Computed values

| crystal | space group | method | shear modulus [GPa] | Young's modulus E [GPa] |
|---|---|---|---|---|
| MnP-type zirconium monotelluride | Pnma | r2SCAN meta-GGA | 50 | 126 |
| Ag2 Cd1 Ga2 S8 Zn3 | P-4 | r²SCAN+rVV10 | 24 | 66 |
| Be3 F9 K1 Zn1 | P-6c2 | r²SCAN+rVV10 | 23 | 61 |
| Mg1 Se2 Zn1 | Pmn21 | r²SCAN+rVV10 | 22 | 59 |
| GeSiO4 | C2221 | r2SCAN meta-GGA | 33 | 63 |
| C6 Hf5 Nb1 | C2/m | r2SCAN meta-GGA | 205 | 487 |
| Fe1 Ta8 | I4/mmm | r2SCAN meta-GGA | 51 | 142 |
| Si4 Y3 Zn4 | Immm | r2SCAN meta-GGA | 64 | 156 |